First-principles data

compound	space group	functional	result
SrZrC$_{4}$	No. 12	r²SCAN	electronic density of states at the Fermi level N(E$_{F}$) 0.246 states/eV per atom
Ba$_{2}$ZrTiO$_{6}$	No. 123	GGA-PBEsol	heat of formation -3.29 eV atom⁻¹